With GGA-PBEsol, we obtain for a neutral vacancy on the carbon sublattice (next to 6 Mo) in WMo2C3 in P-6m2, #187 (24-atom simulation cell) a mean outward displacement of first-shell atoms from the defect site of 0.014 Å and a max. displacement of host atoms of 0.024 Å. Calculations on ordered Mg0.5Cd0.5Se0.75S0.25 in Cm, #8 with GGA-PBEsol yield a K_0 of 52 GPa. With GGA-PBE, we obtain for the (001) surface of Ti2NbN3 in I4/mmm (19.4 Å film) a nearest-neighbor distance averaged over all atoms of 2.105 Å, a distance between the top and bottom atomic planes of the slab of 17.41 Å and a shortest interatomic distance of 2.043 Å. With PBE+D3(BJ), we obtain for a two-dimensional (2D) nanosheet of 1T-PtSe2 (2 layers thick) an E_vac − E_CBM of 4.56 eV. Calculations on Ga substituting for Pt in Cs2PtI6 in Fm-3m (1 in 4) with GGA-PBE (remark: doubtful) yield a total spin moment per cell of 0.359 μ_B and a maximum site-projected spin moment of 0.033 μ_B. With PBE+D3(BJ), we obtain for a two-dimensional (2D) nanosheet of InSb3Se3Te3 in Cm, #8 (2 layers thick) (remark: doubtful) an E_vac − E_CBM of 4.97 eV. With r²SCAN, we obtain for TaVC2(10-10) in R-3m, #166 (4.4-Å-thick slab) an electron work function of 4.07 eV. Calculations on Cu substituting for Ni (site 2 of 2) in Cs2Ni3P2I2 in Fmm2 (8.33% Cu) with GGA-PBE yield a calculated widest gap in the density of states around E_F of 0.728 eV and a calculated energy gap between occupied and unoccupied states of 0.153 eV. With rev-vdW-DF2, we obtain for Ge4SSe3 in Pm a K_0 of 29 GPa. Calculations on a two-dimensional (2D) nanosheet of ordered Sc2Se0.5TeS1.5 with HSEsol yield a calculated band gap E_g of 0.00 eV. With GGA-PBE, we obtain for ordered FeSe0.5Te0.5(11-20) in P-6m2, #187 (8.0-Å-thick slab) a surface energy of 0.42 J/m2. Calculations on the (10-10) surface of 4H-ZnSe in P63mc (6.9 Å film) with HSE06@PBE yield an ionization potential of 6.32 eV. When ZnSe (phase not stated) is measured, the ionisation energy is 6.82 eV (photothreshold). With PBE+D3(BJ), we obtain for a two-dimensional (2D) nanosheet of InTe in P6_3/mmc, #194 (3 layers thick) an ionization potential of 4.89 eV. Calculations on hexagonal diamond Si(0001) in P6_3/mmc, #194 (H-terminated 19.1 Å slab) with SCAN yield an ionization potential of 4.70 eV. Calculations on β-Lu2Si2O7 with GGA-PBE (remark: doubtful: it includes the strain energy of another functional's geometry) yield an E_f of -3.20 eV atom⁻¹. With GGA-PBEsol, we obtain for LaSi2TaO8(1 0 0) in I-4m2, #119 (6.9-Å-thick slab) an ionization potential of 7.27 eV.